Computed values

Calculations on an In atom (bonded to 5 O; to 6 O without the defect; 2.29 Å from the defect) at an O vacancy holding two H (charge +2; as one H on metal and a hydroxyl; the missing O was bonded to 2 In and 1 Zn; nearest metals Zn at 1.9 Å, In at 2.0 Å, In at 2.3 Å, In at 3.2 Å and In at 3.4 Å) in amorphous indium zinc oxide with an atomic In:Zn ratio of 1:1 with r²SCAN (remark: such values missed their lab check, which had only other elements; a learned potential made the glass; the sign means little, as η is near 1) yield an indium-115 quadrupolar coupling C_Q of -277 MHz and a quadrupolar asymmetry of 0.93.
With r²SCAN, we obtain for an In atom (bonded to 6 O; 3.99 Å from the defect) at an O vacancy (charge 0; the missing O was bonded to 1 Ga and 2 Zn; nearest metals Ga at 1.6 Å, Zn at 1.7 Å, Zn at 2.1 Å, Zn at 2.9 Å and Ga at 3.0 Å) in reduced-density amorphous InGaZnO4 (ρ = 5.24 g cm⁻³) (remark: such values missed their lab check, which had only other elements; a learned potential made the glass; includes a lasting rearrangement of the glass) an indium-115 quadrupolar coupling C_Q of 314 MHz and a quadrupolar asymmetry of 0.83.
Calculations on an In atom (bonded to 6 O; 3.92 Å from the defect) at an O vacancy holding one H (charge +1; as H on metal; the missing O was bonded to 1 In and 2 Ga; nearest metals Ga at 1.8 Å, Ga at 2.2 Å, In at 2.3 Å, In at 3.2 Å and Ga at 3.2 Å) in amorphous In-Ga oxide (In:Ga = 3:1) with LAK on r2SCAN geometries (remark: such values missed their lab check, which had only other elements; a learned potential made the glass; the sign means little, as η is near 1) yield an indium-115 quadrupolar coupling C_Q of -177 MHz.
With HSE06 on r2SCAN geometries, we obtain for an In atom (with a share of the trapped electrons; neighbours O at 2.16, 2.20, 2.24, 2.25 and 2.30 Å; nearest metal Ga at 2.95 Å; 3.12 Å from the defect) at an O vacancy holding one H (charge -1; as H on metal; the missing O was bonded to 1 In and 2 Ga; nearest metals Ga at 1.9 Å, Ga at 2.0 Å, In at 2.2 Å, In at 3.1 Å and Ga at 3.2 Å) in amorphous indium gallium oxide with an atomic In:Ga ratio of 1:1 (remark: such values missed their lab check, which had only other elements; a learned potential made the glass; it may ionize in a larger cell; metals trap two of the electrons, and in HSE06 such forms are almost never as stable as charge +1) an indium-115 quadrupolar coupling C_Q of -172 MHz and a quadrupolar asymmetry of 0.43.
With r²SCAN, we obtain for an In atom (bonded to 5 O at 2.07 to 2.38 Å) in a-In–Ga–Zn–O with cation ratio In:Ga:Zn = 1:1:2 (quenched sample no. 3, free of defects) (remark: such values missed their lab check, which had only other elements; a learned potential made the glass) an indium-115 quadrupolar coupling C_Q of 189 MHz and a quadrupolar asymmetry of 0.81.
Calculations on an In atom (neighbours O at 2.04, 2.11, 2.11, 2.14 and 2.17 Å; nearest metal In at 3.10 Å; 2.07 Å from the defect) at an O vacancy (charge +2; the missing O was bonded to 3 In; nearest metals In at 2.1 Å, In at 2.1 Å, In at 2.3 Å, In at 3.5 Å and In at 3.6 Å) in In2O3 in the amorphous state with r²SCAN (remark: such values missed their lab check, which had only other elements; a learned potential made the glass; includes a lasting rearrangement of the glass) yield an indium-115 quadrupolar coupling C_Q of 186 MHz and a quadrupolar asymmetry of 0.58.
Calculations on an In atom (bonded to 5 O at 2.00 to 2.32 Å) in a-In–Ga–Zn–O with cation ratio In:Ga:Zn = 2:1:1 (quenched sample no. 5, free of defects) with LAK on r2SCAN geometries (remark: such values missed their lab check, which had only other elements; a learned potential made the glass) yield an indium-115 quadrupolar coupling C_Q of -284 MHz.
Calculations on an In atom (bonded to 5 O; 2.80 Å from the defect) at interstitial H (charge +1; as a hydroxyl; nearest metals In at 2.7 Å, In at 2.7 Å, In at 2.8 Å, In at 2.8 Å and In at 2.9 Å) in a-In–Ga–Zn–O with cation ratio In:Ga:Zn = 10:1:1 with r²SCAN (remark: such values missed their lab check, which had only other elements; a learned potential made the glass) yield an indium-115 quadrupolar coupling C_Q of -215 MHz and a quadrupolar asymmetry of 0.55.
Calculations on an In atom (bonded to 6 O; 3.03 Å from the defect) at interstitial H (charge +1; as a hydroxyl; nearest metals Zn at 2.4 Å, In at 2.4 Å, In at 2.7 Å, In at 2.8 Å and In at 3.0 Å) in a-In–Ga–Zn–O with cation ratio In:Ga:Zn = 4:2:3 with LAK on r2SCAN geometries (remark: such values missed their lab check, which had only other elements; a learned potential made the glass; the sign means little, as η is near 1) yield an indium-115 quadrupolar coupling C_Q of -135 MHz.
With r2SCAN with semicore states, we obtain for an In atom (bonded to 6 O at 2.09 to 2.24 Å) in a-In–Ga–Zn–O with cation ratio In:Ga:Zn = 5:1:3 (quenched sample no. 3, free of defects) (remark: such values missed their lab check, which had only other elements; a learned potential made the glass) an indium-115 quadrupolar coupling C_Q of 160 MHz.
Calculations on an In atom (bonded to 6 O at 2.10 to 2.27 Å) in a-In–Ga–Zn–O with cation ratio In:Ga:Zn = 2:2:1 (quenched sample no. 8, free of defects) with LAK on r2SCAN geometries (remark: such values missed their lab check, which had only other elements; a learned potential made the glass) yield an indium-115 quadrupolar coupling C_Q of 184 MHz.
Calculations on an In atom (bonded to 4 O and 1 H; to 5 O without the defect; 2.06 Å from the defect) at an O vacancy holding two H (charge 0; as two H on metals; the missing O was bonded to 4 In; nearest metals In at 2.2 Å, In at 2.2 Å, In at 2.2 Å, In at 2.3 Å and In at 3.7 Å) in a-In–Ga–Zn–O with cation ratio In:Ga:Zn = 4:1:1 with LAK on r2SCAN geometries (remark: such values missed their lab check, which had only other elements; a learned potential made the glass; includes a lasting rearrangement of the glass) yield an indium-115 quadrupolar coupling C_Q of 287 MHz.
Calculations on an In atom (bonded to 6 O at 2.12 to 2.31 Å) in amorphous In-Ga-Zn oxide (In:Ga:Zn = 2:1:3) (defect-free, quenched sample 2) with r²SCAN (remark: such values missed their lab check, which had only other elements; a learned potential made the glass; the sign means little, as η is near 1) yield an indium-115 quadrupolar coupling C_Q of 154 MHz and a quadrupolar asymmetry of 0.98.
Calculations on an In atom (bonded to 5 O and 1 H; to 6 O without the defect; 1.85 Å from the defect) at an O vacancy holding two H (charge 0; as two H on metals; the missing O was bonded to 1 In and 2 Ga; nearest metals Ga at 1.8 Å, In at 2.1 Å, Ga at 2.5 Å, Zn at 3.3 Å and Ga at 3.4 Å) in amorphous In-Ga-Zn oxide (In:Ga:Zn = 2:3:1) with r²SCAN (remark: such values missed their lab check, which had only other elements; a learned potential made the glass) yield an indium-115 quadrupolar coupling C_Q of 195 MHz and a quadrupolar asymmetry of 0.38.
Calculations on an In atom (bonded to 6 O; 2.74 Å from the defect) at interstitial H (charge -1; as a hydroxyl; nearest metals In at 2.5 Å, In at 2.6 Å, In at 2.7 Å, Zn at 2.8 Å and In at 2.8 Å) in a-In–Ga–Zn–O with cation ratio In:Ga:Zn = 3:1:1 with LAK on r2SCAN geometries (remark: such values missed their lab check, which had only other elements; a learned potential made the glass; metals trap two of the electrons, and in HSE06 such forms are almost never as stable as charge +1; includes a lasting rearrangement of the glass) yield an indium-115 quadrupolar coupling C_Q of 124 MHz.
Calculations on an In atom (with a share of the trapped electrons; neighbours O at 2.20, 2.30 and 2.45 Å; nearest metal Ga at 3.03 Å; 2.65 Å from the defect) at interstitial H (charge -1; as a hydroxyl; nearest metals Zn at 2.4 Å, In at 2.7 Å, In at 2.8 Å, Ga at 2.8 Å and Ga at 3.0 Å) in a-In–Ga–Zn–O with cation ratio In:Ga:Zn = 1:3:2 with HSE06 on r2SCAN geometries (remark: such values missed their lab check, which had only other elements; a learned potential made the glass; it may ionize in a larger cell; metals trap two of the electrons, and in HSE06 such forms are almost never as stable as charge +1) yield an indium-115 quadrupolar coupling C_Q of -265 MHz and a quadrupolar asymmetry of 0.78.
With r²SCAN, we obtain for an In atom (bonded to 5 O; to 6 O without the defect; 2.25 Å from the defect) at an O vacancy (charge +2; the missing O was bonded to 4 In; nearest metals In at 1.8 Å, In at 2.2 Å, In at 2.2 Å, In at 2.8 Å and In at 3.6 Å) in a-In–Ga–Zn–O with cation ratio In:Ga:Zn = 5:1:6 (remark: such values missed their lab check, which had only other elements; a learned potential made the glass; includes a lasting rearrangement of the glass) an indium-115 quadrupolar coupling C_Q of 169 MHz and a quadrupolar asymmetry of 0.18.
With r²SCAN, we obtain for an In atom (bonded to 4 O; 2.48 Å from the defect) at an O vacancy holding two H (charge +2; as one H on metal and a hydroxyl; the missing O was bonded to 3 In and 1 Ga; nearest metals In at 2.1 Å, Ga at 2.1 Å, In at 2.4 Å, In at 2.6 Å and In at 3.3 Å) in amorphous indium gallium oxide with an atomic In:Ga ratio of 2:1 (remark: such values missed their lab check, which had only other elements; a learned potential made the glass) an indium-115 quadrupolar coupling C_Q of -213 MHz and a quadrupolar asymmetry of 0.07.